Computed values

ωB97X-D3(BJ) run on gaseous WF5(NHMe)⁺, doublet, cation of: pentafluoro(methylamido)tungsten (remark: the ion is at best metastable) finished: largest F-W-N angle = 180 degrees